First-principles data

[r2SCAN meta-GGA] P6_3mc GaN, +2% biaxial strain in the (0001) plane of the film (remark: the same calculation in r2SCAN+rVV10 missed its lab check): optical permittivity perpendicular to c = 5.56, optical permittivity along c = 5.57
[r2SCAN meta-GGA] wurtzite-type GaN with yttrium substituted on 16.7% of the cation sites, (0001) film, +2% epitaxial strain, one Ga40Y8N48 SQS supercell (remark: the same calculation in r2SCAN+rVV10 missed its lab check): optical permittivity perpendicular to c = 5.89, optical permittivity along c = 5.87
[DFT (PBEsol)] wurtzite ZnO, stress-free (remark: the same calculation in r2SCAN+rVV10 missed its lab check): optical permittivity perpendicular to c = 5.27, optical permittivity along c = 5.32
[r2SCAN+rVV10] wurtzite GaN with Sc on 25% of the cation sites, with the dopants confined to every second basal plane, stress-free, Ga36Sc12N48 cell (remark: this method missed its lab check): optical permittivity perpendicular to c = 5.76, optical permittivity along c = 5.77
[DFT (PBEsol)] wurtzite Al0.75Sc0.25N with substitutional Zn (8.33% of cations) and substitutional O (8.33% of anions), fully relaxed, single Al32Sc12Zn4N44O4 SQS (remark: the same calculation in r2SCAN+rVV10 missed its lab check): optical permittivity perpendicular to c = 5.21, optical permittivity along c = 5.45
[r2SCAN+rVV10] AlN (wurtzite), B content 16.7% and Gd content 16.7% of cation sites, fully relaxed, single Al32B8Gd8N48 SQS (remark: this method missed its lab check): optical permittivity perpendicular to c = 5.08, optical permittivity along c = 5.13
[r2SCAN+rVV10] AlN (wurtzite), Li content 8.33% and Ti content 16.7% of cation sites, fully relaxed, single Al36Ti8Li4N48 SQS (remark: this method missed its lab check): optical permittivity perpendicular to c = 4.96, optical permittivity along c = 5.25
[r2SCAN meta-GGA] wurtzite AlN with Be on 4.17% of the cation sites and Sn on 4.17% of the cation sites, stress-free, one quasi-random Al44Be2Sn2N48 cell (remark: the same calculation in r2SCAN+rVV10 missed its lab check): optical permittivity perpendicular to c = 4.30, optical permittivity along c = 4.51
[r2SCAN meta-GGA] wurtzite-type GaN with scandium substituted on 16.7% of the cation sites, (0001) film, +3% epitaxial strain, one Ga40Sc8N48 SQS supercell (remark: the same calculation in r2SCAN+rVV10 missed its lab check): optical permittivity perpendicular to c = 5.80, optical permittivity along c = 5.83
[HSE06 hybrid DFT] wurtzite-type GaN with boron substituted on 20.8% of the cation sites, fully relaxed, single Ga38B10N48 SQS (remark: the same calculation in r2SCAN+rVV10 missed its lab check): optical permittivity perpendicular to c = 5.08, optical permittivity along c = 5.28
[r2SCAN+rVV10] wurtzite-type AlN with neodymium substituted on 16.7% of the cation sites, fully relaxed, single Al40Nd8N48 SQS (remark: this method missed its lab check): optical permittivity perpendicular to c = 5.03, optical permittivity along c = 5.12
[r2SCAN meta-GGA] wurtzite Al0.83Sc0.17N with Y on 4.17% of the cation sites, stress-free, one quasi-random Al38Sc8Y2N48 cell (remark: the same calculation in r2SCAN+rVV10 missed its lab check): optical permittivity perpendicular to c = 4.72, optical permittivity along c = 4.88
[HSE06 hybrid DFT] wurtzite-type AlN with ytterbium substituted on 16.7% of the cation sites, fully relaxed, single Al40Yb8N48 SQS (remark: the same calculation in r2SCAN+rVV10 missed its lab check): optical permittivity perpendicular to c = 4.50, optical permittivity along c = 4.66
[DFT (PBEsol)] AlN (wurtzite), Zn content 12.5% and Mo content 4.17% of cation sites, fully relaxed, single Al40Zn6Mo2N48 SQS (remark: the same calculation in r2SCAN+rVV10 missed its lab check; the gap is narrow, which makes responses unsure): optical permittivity perpendicular to c = 5.53, optical permittivity along c = 6.13
[DFT (PBEsol)] wurtzite-type GaN with gadolinium substituted on 8.33% of the cation sites, (0001) film, +3% epitaxial strain, one Ga44Gd4N48 SQS supercell (remark: the same calculation in r2SCAN+rVV10 missed its lab check): optical permittivity perpendicular to c = 6.46, optical permittivity along c = 6.46
[DFT (PBEsol)] wurtzite AlN with substitutional Zn (2.08% of cations) and substitutional O (2.08% of anions), fully relaxed, single Al47ZnN47O SQS (remark: the same calculation in r2SCAN+rVV10 missed its lab check): optical permittivity perpendicular to c = 4.54, optical permittivity along c = 4.77